Computed values

| Compound | Symmetry | Case | Theory | Remark | Result | expt. |
|---|---|---|---|---|---|---|
| Li2AuGe | F-43m | - | WC | - | density of states within about 0.2 eV of the Fermi energy 0.258 states/eV per atom; avg. Fermi velocity v_F 9.732 10⁵ m/s | - |
| orthorhombic ZnSiN2 | Pna21 | - | SCAN | - | calculated energy band gap 3.6 eV | - |
| CsLi2CuO2 | I4/mmm | - | PBEsol | - | atomic volume 14 Å3/atom | - |
| tausonite (SrTiO3) | - | -1% uniaxial strain along [110] | r²SCAN+rVV10 | doubtful | hole effective mass m_h* harmonically averaged over directions 1.143 m_e | - |
| ZrMoSe4 | P-6m2 | - | r²SCAN+rVV10 | - | a-axis length 3.499 Å; c-axis length 13.01 Å; ρ_calc 6.057 g/cm^3; mean nearest-neighbor separation 2.617 Å | - |
| SrPbTi2O6 | I4mm | - | r2SCAN | - | E_form -3.0 eV per atom | - |
| CaRuO2S | P4/mmm | - | PBE | - | ρ_calc 4.513 g/cm^3; mean nearest-neighbor separation 2.213 Å; a-axis length 3.874 Å; c-axis length 5.032 Å; average distance from the Ca site to its 4 nearest neighbors 2.739 Å | - |
| MgGa2Sb2 | R-3m | - | PBE | - | bulk modulus 44 GPa | - |
| MoSSe | - | sheet, +2% biaxial strain in its plane | PBE | - | mean nearest-neighbor separation 2.473 Å; thickness between the outermost atoms 3.189 Å; shortest bond length from S to its first coordination sphere 2.436 Å; maximum distance from S to its first-shell neighbors 2.436 Å | - |
| Co2WTeO8 | P2 | - | SevenNet-l3i5 (machine-learned potential) | - | atomic volume 11 Å3/atom | - |
| Pd3Mn | Pm-3m | on the lattice of Ni3Mn | r2SCAN | - | density of states within about 0.2 eV of the Fermi energy 0.710 states/eV per atom; spin polarization around the Fermi energy 1.28 %; maximum spin magnetic moment on a single atom 3.687 μB | unstrained Pd3Mn (tetragonal, I4/mmm): ordered moment 4.1 μB (for Mn, 77 K) |
| Si3Ge2Sn | P3m1 | -2.4% biaxial strain in the (10-10) plane | PBE | - | atomic volume 24 Å3/atom | - |
| Nb3AsP2 | C2 | -1.6% biaxial strain in the (001) plane | PBEsol | - | calculated energy band gap 0.0 eV | - |
| GeSiCSn | Pmn21 | +3% uniaxial strain along [100], other dimensions held | rSCAN | - | density of states within about 0.2 eV of the Fermi energy 0.266 states/eV per atom | - |
| rhombohedral Bi2Se3 | R-3m | - | PBE+D3 | - | lowest zone-center optical phonon frequency (negative if imaginary) 42.82 cm⁻¹ | - |
| CuReS2Se2 | P3m1 | - | rev-vdW-DF2 | - | atomic volume 18 Å3/atom | - |
| HfMoSe4 | - | 2D form | LDA | - | density of states within about 0.2 eV of the Fermi energy 0.536 states/eV per atom | - |
| NaAgO | I4/mmm | - | PBE | - | hole effective mass m_h* harmonically averaged over directions 3.567 m_e | - |
| Al2PAs | R3m | - | PBE | - | m_e* 0.33 m_e | - |
| HfMoO5 | I4mm | - | optB88-vdW | - | atomic volume 19 Å3/atom | - |
| SnSi2O6 | C2 | -1.6% biaxial strain in the (001) plane | PBEsol | doubtful | hole effective mass m_h* harmonically averaged over directions 3.140 m_e | - |
| RbBaFeO3 | Cmce | - | PBE+U | - | atomic volume 19 Å3/atom | - |
| PbSnZnS3 | I4mm | - | PBEsol | - | atomic volume 23 Å3/atom | - |
| CoNi2Si6 | I4/mmm | at 4.5 GPa | PBEsol | - | a-axis length 3.754 Å; c-axis length 15.87 Å; ρ_calc 5.122 g/cm^3; mean nearest-neighbor separation 2.284 Å; shortest bond length from Co to its first coordination sphere 2.280 Å; maximum distance from Co to its first-shell neighbors 2.280 Å | - |